First-principles data

Compound & Space group & Theory & Ordinary refractive index at 589 nm & c-axis refractive index at 589 nm \\
\hline
tetragonal LiTlZnS2 & I-4m2 & r2SCAN shifted to the HSE06 gap & 2.68 & 2.69 \\